rev-vdW-DF2 predicts that the Al(CH$_3$)$_3$F* fragmentation step giving Al(CH$_3$)$_2$F* + CH$_3$* on an Mo(111) slab (remark: this method puts whole depositions too far uphill) has a reaction energy with each species adsorbed separately of -1.69 eV. optB88-vdW//rev-vdW-DF2 gives the reaction Al(CH3)* + H* → Al* + CH4* on Al/Ir-terminated IrAl(110) (remark: this method puts whole depositions too far uphill) a reaction energy with each species adsorbed separately of 0.87 eV. r2SCAN+rVV10//rev-vdW-DF2 predicts that the reaction Ir(CH2CHCHCH2)(Cp)* + O* → Ir(Cp)* + CH2CHCHCH2O* on Ir(211) (remark: this method puts whole depositions too far uphill) has a reaction energy with each species adsorbed separately of -1.02 eV. optB88-vdW//rev-vdW-DF2 predicts that the reaction acac* → CH3C(O)CHC(CH2)O* + H* on Si-terminated CoSi2(111) (acac: acetylacetonate) (remark: not checked against measurements) has a reaction energy with each species adsorbed separately of -0.32 eV. optB88-vdW//rev-vdW-DF2 gives the reaction Al(C2H5)2I* → Al(C2H5)I* + C2H5* on Al-terminated Al3Ta(110) (remark: this method puts whole depositions too far uphill) a reaction energy with each species adsorbed separately of 0.18 eV. RPBE//rev-vdW-DF2 gives the reaction SiBrI2* → SiBrI* + I* on Si-terminated tetragonal MoSi2(112) (remark: not checked against measurements) a reaction energy with each species adsorbed separately of -0.36 eV. optB88-vdW//r2SCAN+rVV10 predicts that the reaction Hf(NEtMe)4 → C12H31HfN4* + H* (by C-H scission; Hf(NEtMe)4 = tetrakis(ethylmethylamido)hafnium) at a full inhibitor layer of butanal (bound by butanal → C4H7O* + ½ H2; 4.0 per nm²) on W(110) (clean surface) (A = 1.48 nm² per cell) (remark: not checked against measurements) has a reaction energy to the adsorbed products, relative to the separated reactants of 0.78 eV. optB88-vdW//rev-vdW-DF2 gives the decomposition of surface-bound SiH$_2$SiH$_2$ to 2 surface-bound SiH$_2$ fragments on nickel/silicon-terminated NiSi(111) (remark: not checked against measurements) a reaction energy with each species adsorbed separately of -0.15 eV. HSE06-D3(BJ)//r2SCAN+rVV10 gives the reaction GeH3* + H* → GeH2* + H2(g) (elimination from an adsorbed fragment; the group's H leaves with the other site's H) at two neighbouring atoms of a step's edge (Si-GeH3 and Si-H) on otherwise hydrogen-covered silicon (001)-(2×1) surface with SB steps in the nonrebonded configuration (A = 4.73 nm² per surface cell) (remark: not checked against measurements; other bonds change too; the path's product lies well above the lowest) an energy change of reaction, final state = separated products of 2.22 eV, an energy change of reaction up to the adsorbed products of 2.14 eV and an E$_{des}$ (product) of 0.07 eV. r2SCAN+rVV10//rev-vdW-DF2 gives the elementary step Ti(NH$_3$)Br* → TiBr* + NH$_3$* on TiN(100) with mixed N/Ti termination (remark: this method puts whole depositions too far uphill) a reaction energy with each species adsorbed separately of 0.31 eV. rev-vdW-DF2//r2SCAN+rVV10 predicts that the reaction Ru(chd)(CO)3 → Ru(chd)(CO)2* + CO* (Ru(chd)(CO)3 = tricarbonyl(1,3-cyclohexadiene)ruthenium) at a full inhibitor layer of butanethiol (bound by BuSH → C4H9S* + ½ H2; 5.7 per nm²) on Ru(0001) (clean surface) (A = 1.57 nm² per cell) (remark: not checked against measurements; a spectator ligand has slipped on or left its metal; the inhibitors move aside, over an unknown barrier) has a reaction energy to the adsorbed products, relative to the separated reactants of 1.35 eV. r2SCAN+rVV10 gives the reaction O-H* + Si(NCO)4 → O-Si(NCO)3* + HNCO on OH-terminated amorphous SiO$_2$ (4.1 OH nm⁻²) (A = 1.45 nm² per cell) (remark: not checked against measurements; one patch of a glass that a learned potential made; the slab has a lower form) a reaction energy to the adsorbed products, relative to the separated reactants of -1.06 eV, a ΔE, separated reactants → separated products of -0.47 eV and a byproduct desorption energy, E$_{des}$ of 0.59 eV. ωB97M-V//r2SCAN+rVV10 predicts that the reaction SiH3* → SiH2* + H* (decomposition of an adsorbed fragment; the group's H moves to a surface Si atom that is two bonds from its site) at two neighbouring atoms of a step's edge (Si-SiH3 and bare Si) on 4H-polytype SiC, (000-1) surface with bilayer steps, remaining dangling bonds terminated by H (A = 2.62 nm² per surface cell) (remark: not checked against measurements) has a reaction energy ΔE of -0.15 eV. r2SCAN+rVV10//rev-vdW-DF2 gives the reaction Ru(CH2C(CH)CH2)* → Ru* + CH2C(CH)CH2* on Ru/Si-terminated CsCl-type RuSi(110) (remark: this method puts whole depositions too far uphill) a reaction energy with each species adsorbed separately of 1.02 eV. RPBE//rev-vdW-DF2 predicts that the reaction Rh(CH2CHCH2)(CO)2* → Rh(CO)2* + CH2CHCH2* on Rh(111) (remark: this method puts whole depositions too far uphill) has a reaction energy with each species adsorbed separately of 0.23 eV. rev-vdW-DF2//r2SCAN+rVV10 gives the reaction HfCp(NMe2)3 → C11H22HfN3* + H* (by C-H scission; HfCp(NMe2)3 = (cyclopentadienyl)tris(dimethylamido)hafnium) at a full inhibitor layer of pyrrole (bound by pyrrole → C4H4N* + ½ H2; 4.0 per nm²), less one molecule per cell, on Cu(111) (clean surface) (A = 1.48 nm² per cell) (remark: not checked against measurements; a product has no bond to the surface, and might desorb) a reaction energy to the adsorbed products, relative to the separated reactants of -0.48 eV.